{"compound": "lanthanum- and gallium-doped Pca2_1 ZrO2 with the two dopants on 6.25% and 6.25% of the cation sites respectively and 3.12% of the O sites vacant for charge compensation", "system": "stress-free, one quasi-random Zr28La2Ga2O62 cell, single domain, axis 1 the long one and 3 along the polarization as counted from fluorite", "method": "r2SCAN meta-GGA", "remark": "not checked against measurements; the polar phase is strongly distorted", "piezoelectric constant e33 [C/m²]": -0.83, "piezoelectric constant e31 [C/m²]": 0.19, "piezoelectric constant e32 [C/m²]": -2.15, "piezoelectric constant e15 [C/m²]": -0.08, "piezoelectric constant e24 [C/m²]": 0.92}
{"compound": "polar orthorhombic (Pca21) Hf0.5Zr0.5O2 with Ca on 3.12% of the cation sites and compensating vacancies on 1.56% of the O sites", "system": "(111) film at +1% biaxial strain, one quasi-random Zr16Hf15CaO63 cell, single domain, axis 1 the long one and 3 along the polarization as counted from fluorite", "method": "r2SCAN+rVV10", "remark": "not checked against measurements", "piezoelectric constant e33 [C/m²]": -1.26, "piezoelectric constant e31 [C/m²]": -1.52, "piezoelectric constant e32 [C/m²]": -1.62, "piezoelectric constant e15 [C/m²]": -0.24, "piezoelectric constant e24 [C/m²]": 0.66}
{"compound": "wurtzite-type Al0.75Sc0.25N containing O at 6.25% of anion sites and charge-balancing cation vacancies at 2.08% of cation sites", "system": "stress-free, one quasi-random Al35Sc12N45O3 cell, single domain", "method": "r2SCAN+rVV10", "remark": "not checked against measurements", "piezoelectric constant e33 [C/m²]": 2.05, "piezoelectric constant e31 [C/m²]": -0.66, "piezoelectric constant e15 [C/m²]": -0.27, "piezoelectric constant e31,f of a clamped film [C/m²]": -1.65}
{"compound": "Mg-Ta co-doped wurtzite AlN with 16.7% Mg and 8.33% Ta on the cation sites", "system": "(0001) film at +1% biaxial strain, one quasi-random Al36Mg8Ta4N48 cell, single domain", "method": "DFT (PBEsol)", "remark": "not checked against measurements", "piezoelectric constant e33 [C/m²]": 2.18, "piezoelectric constant e31 [C/m²]": -0.56, "piezoelectric constant e15 [C/m²]": -0.23, "piezoelectric constant e31,f of a clamped film [C/m²]": -1.60}
{"compound": "wurtzite ZnO with Hf on 4.17% of the cation sites and compensating vacancies on 4.17% of the cation sites", "system": "stress-free, one quasi-random Zn44Hf2O48 cell, single domain", "method": "r2SCAN+rVV10", "remark": "not checked against measurements", "piezoelectric constant e33 [C/m²]": 1.24, "piezoelectric constant e31 [C/m²]": -0.63, "piezoelectric constant e15 [C/m²]": -0.50, "piezoelectric constant e31,f of a clamped film [C/m²]": -1.40}
{"compound": "Mg-Ta co-doped wurtzite AlN with 8.33% Mg and 4.17% Ta on the cation sites", "system": "stress-free, one quasi-random Al42Mg4Ta2N48 cell, single domain", "method": "r2SCAN meta-GGA", "remark": "not checked against measurements", "piezoelectric constant e33 [C/m²]": 1.65, "piezoelectric constant e31 [C/m²]": -0.58, "piezoelectric constant e15 [C/m²]": -0.28, "piezoelectric constant e31,f of a clamped film [C/m²]": -1.13}
{"compound": "barium-doped HfO2 in the polar Pca2_1 phase, Ba on 9.38% of cation sites with compensating V_O on 4.69% of O sites", "system": "stress-free, one quasi-random Hf29Ba3O61 cell, single domain, axis 1 the long one and 3 along the polarization as counted from fluorite", "method": "HSE06 hybrid DFT", "remark": "not checked against measurements; a more distorted form of the stress-free polar phase is lower", "piezoelectric constant e33 [C/m²]": -1.92, "piezoelectric constant e31 [C/m²]": -2.39, "piezoelectric constant e32 [C/m²]": -1.97, "piezoelectric constant e15 [C/m²]": -0.42, "piezoelectric constant e24 [C/m²]": 0.24}
{"compound": "aluminum-doped HfO2 in the polar Pca2_1 phase, Al on 6.25% of cation sites with compensating V_O on 1.56% of O sites", "system": "(001) film at 0% biaxial strain, one quasi-random Hf30Al2O63 cell, single domain, axis 1 the long one and 3 along the polarization as counted from fluorite", "method": "DFT (PBEsol)", "remark": "not checked against measurements", "piezoelectric constant e33 [C/m²]": -1.42, "piezoelectric constant e31 [C/m²]": -1.97, "piezoelectric constant e32 [C/m²]": -1.59, "piezoelectric constant e15 [C/m²]": -0.41, "piezoelectric constant e24 [C/m²]": 0.85}
{"compound": "polar orthorhombic (Pca21) HfO2 with V on 3.12% of the cation sites and N on 1.56% of the anion sites", "system": "stress-free, one quasi-random Hf31VO63N cell, single domain, axis 1 the long one and 3 along the polarization as counted from fluorite", "method": "DFT-LDA", "remark": "not checked against measurements", "piezoelectric constant e33 [C/m²]": -1.67, "piezoelectric constant e31 [C/m²]": -1.78, "piezoelectric constant e32 [C/m²]": -1.63, "piezoelectric constant e15 [C/m²]": -0.30, "piezoelectric constant e24 [C/m²]": 0.70}
{"compound": "germanium-doped Hf0.5Zr0.5O2 in the polar Pca2_1 phase, Ge on 6.25% of cation sites", "system": "(001) film at -3% biaxial strain, one quasi-random Hf15Zr15Ge2O64 cell, single domain, axis 1 the long one and 3 along the polarization as counted from fluorite", "method": "DFT (PBEsol)", "remark": "not checked against measurements; functionals disagree widely", "piezoelectric constant e33 [C/m²]": -0.47}
{"compound": "ZnO (wurtzite), Ti content 2.08% of cation sites, compensating cation vacancies 2.08% of cation sites", "system": "stress-free, one quasi-random Zn46TiO48 cell, single domain", "method": "r2SCAN meta-GGA", "remark": "not checked against measurements", "piezoelectric constant e33 [C/m²]": 1.23, "piezoelectric constant e31 [C/m²]": -0.64, "piezoelectric constant e15 [C/m²]": -0.48, "piezoelectric constant e31,f of a clamped film [C/m²]": -1.26}
{"compound": "Ca-Hf co-doped wurtzite AlN with 8.33% Ca and 8.33% Hf on the cation sites", "system": "(0001) film at +3% biaxial strain, one quasi-random Al40Ca4Hf4N48 cell, single domain", "method": "DFT-LDA", "remark": "not checked against measurements", "piezoelectric constant e33 [C/m²]": 2.83, "piezoelectric constant e31 [C/m²]": -0.60, "piezoelectric constant e15 [C/m²]": -0.17, "piezoelectric constant e31,f of a clamped film [C/m²]": -2.30}
{"compound": "Mg-Nb co-doped wurtzite GaN with 8.33% Mg and 4.17% Nb on the cation sites", "system": "stress-free, one quasi-random Ga42Mg4Nb2N48 cell, single domain", "method": "HSE06 hybrid DFT", "remark": "not checked against measurements", "piezoelectric constant e33 [C/m²]": 0.90, "piezoelectric constant e31 [C/m²]": -0.40, "piezoelectric constant e15 [C/m²]": -0.27, "piezoelectric constant e31,f of a clamped film [C/m²]": -0.66}
{"compound": "wurtzite GaN with Sc on 41.7% of the cation sites", "system": "(0001) film at -2% biaxial strain, one quasi-random Ga28Sc20N48 cell, single domain", "method": "r2SCAN+rVV10", "remark": "not checked against measurements", "piezoelectric constant e33 [C/m²]": 1.23, "piezoelectric constant e31 [C/m²]": -0.63, "piezoelectric constant e15 [C/m²]": -0.37, "piezoelectric constant e31,f of a clamped film [C/m²]": -1.28}
{"compound": "wurtzite-type AlN with lutetium substituted on 16.7% of the cation sites", "system": "stress-free, one quasi-random Al40Lu8N48 cell, single domain", "method": "DFT-LDA", "remark": "not checked against measurements", "piezoelectric constant e33 [C/m²]": 2.01, "piezoelectric constant e31 [C/m²]": -0.75, "piezoelectric constant e15 [C/m²]": -0.35, "piezoelectric constant e31,f of a clamped film [C/m²]": -1.67}
{"compound": "polar orthorhombic (Pca21) ZrO2 with Al on 3.12% of the cation sites, Sc on 3.12% of the cation sites and compensating vacancies on 1.56% of the O sites", "system": "stress-free, one quasi-random Zr30AlScO63 cell, single domain, axis 1 the long one and 3 along the polarization as counted from fluorite", "method": "r2SCAN+rVV10", "remark": "not checked against measurements", "piezoelectric constant e33 [C/m²]": -1.66, "piezoelectric constant e31 [C/m²]": -1.73, "piezoelectric constant e32 [C/m²]": -1.86, "piezoelectric constant e15 [C/m²]": -0.34, "piezoelectric constant e24 [C/m²]": 0.76}